DFT results

When the etch step (*O)3SiF + HF(g) + HF(g) → (*O)2SiF2 + *OH + HF(g) (HF breaking the Si-O back bond, with a second HF as the proton's relay) on α-quartz SiO2(10-10) with 7.6 vicinal silanols per nm² (1.31 nm² cell) is calculated with transition-state theory on RPBE//r²SCAN+rVV10 (remark: r2SCAN+rVV10 missed its lab check on barriers; a lower path may exist; the reference surface relaxed to a lower form), the log10 of the rate constant in s⁻¹ for reaction from the adsorbed state at 25 °C is -29.1, the log10 of the rate constant in s⁻¹ for reaction from the adsorbed state at 250 °C is -11.6 and the log10 of the rate constant in s⁻¹ for reaction from the adsorbed state at 600 °C is -2.4.